Simulation summary

With PBEsol on HSE06 geometries, we obtain for the C interstitial next to the C interstitial in diamond cubic Si (Fd-3m, cubic) (charge -1, spin 1/2, about Cs symmetry, nucleus: Si with 4 Si at 2.32 to 2.36 Å, 3.14 Å from the atom with the most spin, mean of 2 alike) (remark: the isotropic part lacks core polarization) an isotropic ²⁹Si hyperfine coupling a of -20.5 MHz and an axial ²⁹Si hyperfine coupling b (A∥ = a + 2b) of -3.45 MHz.
With r2SCAN on HSE06 geometries, we obtain for an O vacancy defect next to an O vacancy defect in N2 O1 Si2 (Cmc2_1, orthorhombic) (charge +1, spin 1/2, about Cs symmetry, nucleus: Si with 3 N at 1.69 to 1.70 Å, with the most spin, mean of 2 alike) (remark: this charge is never the stable one; the isotropic part lacks core polarization) an isotropic ²⁹Si hyperfine coupling a of -175 MHz and an axial ²⁹Si hyperfine coupling b (A∥ = a + 2b) of -21.9 MHz.